First-principles data

La6CuIn2 (space group P-62m) by r2SCAN -> E<sub>form</sub> -0.34 eV/atom
C<sub>2</sub>H<sub>6</sub>O<sub>6</sub>Zn (space group P2<sub>1</sub>/c, No. 14) by r2SCAN+rVV10 -> E<sub>form</sub> -1.10 eV/atom